otherwise bare Ge(001)-(2×1), reaction SiCl2* → SiCl* + Cl* (decomposition of an adsorbed fragment; the group's Cl moves to a surface Ge atom that is two bonds from its site) bridging the two atoms of one dimer (Ge and Ge), 2.56 nm² cell
functional: rev-vdW-DF2//r2SCAN+rVV10
remark: r2SCAN+rVV10 missed its lab check on barriers
barrier height: 0.66 eV
reverse barrier: 0.49 eV

LiF(100) facet, ligand transfer F* + AlCl2(CH3) → Cl* + AlFCl(CH3), which hands Cl to a top Li atom (originally bonded to 5 F), 1.18 nm² cell
functional: HSE06-D3(BJ)//r2SCAN+rVV10
remark: r2SCAN+rVV10 missed its lab check on barriers; a higher saddle may lie on the way; a lower path may exist
E(TS) − E(adsorbed state): 0.92 eV
ΔETS (relative to the separated reactants): -0.98 eV
Ea,rev (from the adsorbed products): 0.93 eV
overall barrier height with desorption, max(Ej − Ei) for state j after state i: 1.83 eV

bare anatase TiO2(001), etch step NF3(g) → 2 F (each on 1 Ti) + NF (on 1 O), with the surface's Ti-O and Ti-O parted (NF3 breaking its N-F bond), 1.28 nm² cell
functional: HSE06-D3(BJ)//r2SCAN+rVV10
remark: not checked against measurements; the surface is metastable, as it has a lower form
E(TS) − E(adsorbed state): 0.57 eV
ΔETS (relative to the separated reactants): 0.28 eV
reverse barrier: 5.30 eV
overall activation barrier (maximum energy increase from any state to a subsequent one): 0.57 eV

monoclinic HfO2(-111) ALD starting surface with 2.3 terminal hydroxyls and 2.3 bridging hydroxyls (OH) per nm², reaction O-H* + Hf(MeCp)2Me(OMe) → O-Hf(MeCp)2Me* + MeOH (first ligand exchange), 1.31 nm² cell
functional: rev-vdW-DF2//r2SCAN+rVV10
remark: r2SCAN+rVV10 missed its lab check on barriers; a lower path may exist
ΔE‡ (largest minimum-to-saddle-point energy rise): 0.49 eV
energy of the transition state above the separated reactants: -0.59 eV
reverse barrier (largest rise from a minimum to a saddle): 0.28 eV